[hybrid DFT (HSE06)] α-Al2O3 in R-3c, Pb on Al's site, charge 0, spin 1/2, about C3 symmetry, nucleus: Pb with 6 O at 2.10 to 2.33 Å, part of the defect and with the most spin: Voronoi spin population of the atom = 0.340 electrons, atomic s spin population ρs (PAW sphere) = 0.340 electrons, p contribution to the site's PAW-sphere spin magnetisation = -0.017 electrons, integrated d spin density inside the atomic PAW sphere = 0.004 electrons
[PBEsol on HSE06 geometries] 4H-SiC, Ti_Si–Cl_C pair, 4H polytype, charge +2, spin 1/2, on the quasi-cubic site of C and the quasi-cubic site of Si, about Cs symmetry, nucleus: Si with 4 C at 1.82 to 1.91 Å, 3.23 Å from the atom with the most spin, mean of 2 alike: Voronoi spin population of the atom = 0.007 electrons
[hybrid DFT (HSE06)] zincblende GaP, Cu_Ga center, charge 0, spin 1, about C3v symmetry, nucleus: Ga with 4 P at 2.36 to 2.38 Å, 3.81 Å from the atom with the most spin, mean of 6 alike (remark: sensitive to the k-mesh): Voronoi spin population of the atom = 0.015 electrons, atomic s spin population ρs (PAW sphere) = -0.001 electrons, p contribution to the site's PAW-sphere spin magnetisation = 0.010 electrons, integrated d spin density inside the atomic PAW sphere = 0.009 electrons
[r2SCAN on HSE06 geometries] zincblende GaAs in No. 216, Ti_Ga center, charge 0, spin 1/2, about D2d symmetry, nucleus: Ti with 4 As at 2.51 to 2.52 Å, part of the defect and with the most spin: Voronoi spin population of the atom = 0.964 electrons
[hybrid DFT (HSE06)] bixbyite In2O3, F_i–Zn_In pair, charge -1, spin 1/2, on the In site with 6 O at a mean 2.18 Å, about C1 symmetry, nucleus: F with 2 In at 2.13 to 2.15 Å and 1 O at 2.34 Å, part of the defect, 2.34 Å from the atom with the most spin: Voronoi spin population of the atom = 0.049 electrons, atomic s spin population ρs (PAW sphere) = 0.001 electrons, p contribution to the site's PAW-sphere spin magnetisation = 0.047 electrons
[PBEsol on HSE06 geometries] monoclinic HfO2, Zr_Hf–Ti_Hf pair, charge -2, spin 1, about C1 symmetry, nucleus: Zr with 7 O at 1.96 to 2.31 Å, part of the defect, 3.91 Å from the atom with the most spin: Voronoi spin population of the atom = 0.043 electrons
[DD-PBE0 on HSE06 geometries] C in Fd-3m, Sn on C's site next to a vacancy of C, charge -1, spin 1/2, about C2h symmetry, nucleus: Sn with 6 C at 2.08 to 2.09 Å, part of the defect, 2.09 Å from the atom with the most spin: Voronoi spin population of the atom = 0.007 electrons
[DD-PBE0 on HSE06 geometries] tetragonal rutile SnO2, Sc_Sn center, charge +1, spin 1, about C2v symmetry, nucleus: Sn with 6 O at 2.01 to 2.18 Å, 2.18 Å from the atom with the most spin, mean of 2 alike: Voronoi spin population of the atom = -0.006 electrons
[r2SCAN on HSE06 geometries] wurtzite GaN, Ir_Ga center, charge +1, spin 1/2, about Cs symmetry, nucleus: Ir with 4 N at 1.97 to 2.00 Å, part of the defect and with the most spin: Voronoi spin population of the atom = 0.547 electrons
[r2SCAN on HSE06 geometries] diamond cubic Si in Fd-3m, Pt on Si's site next to Te on Si's site, charge +1, spin 1/2, about Cs symmetry, nucleus: Si with 3 Si at 2.32 to 2.36 Å and 1 Pt at 2.33 Å, 2.33 Å from the atom with the most spin: Voronoi spin population of the atom = 0.193 electrons
[DD-PBE0 on HSE06 geometries] α-quartz SiO2, Zr_Si–N_O pair, charge +2, spin 1/2, about C1 symmetry, nucleus: Si with 3 O at 1.58 to 1.69 Å and 1 N at 1.79 Å, 1.79 Å from the atom with the most spin: Voronoi spin population of the atom = 0.009 electrons
[r2SCAN on HSE06 geometries] HfZrO4 in No. 7, Y_Hf–Ta_Hf pair, polar orthorhombic phase, Hf and Zr in alternate (001) planes, charge +1, spin 1/2, about C1 symmetry, nucleus: Hf with 7 O at 2.03 to 2.22 Å, 2.21 Å from the atom with the most spin (remark: a lower, rearranged state exists): Voronoi spin population of the atom = -0.015 electrons
[DD-PBE0 on HSE06 geometries] HfSiO4 in I41/amd, F on O's site next to a vacancy of Hf, charge 0, spin 1/2, about C1 symmetry, nucleus: Hf with 8 O at 1.97 to 2.39 Å, 2.39 Å from the atom with the most spin (remark: this charge is never the stable one): Voronoi spin population of the atom = -0.007 electrons
[DD-PBE0 on HSE06 geometries] w-AlN, Zr_Al–Si_Al pair, charge 0, spin 1, about C1 symmetry, nucleus: Zr with 5 N at 2.12 to 2.67 Å, part of the defect and with the most spin: Voronoi spin population of the atom = 1.058 electrons
[r2SCAN on HSE06 geometries] Si2N2O in No. 36, O_N–N_O pair, charge -1, spin 1/2, about C1 symmetry, nucleus: Si with 1 O at 1.61 Å and 2 N at 1.75 Å, with the most spin (remark: this charge is never the stable one): Voronoi spin population of the atom = 0.620 electrons
[DD-PBE0 on HSE06 geometries] β-Si3N4, Mg_Si–Hf_Si pair, charge -1, spin 1/2, about Cs symmetry, nucleus: Si with 4 N at 1.73 to 1.75 Å, 3.23 Å from the atom with the most spin, mean of 2 alike: Voronoi spin population of the atom = -0.001 electrons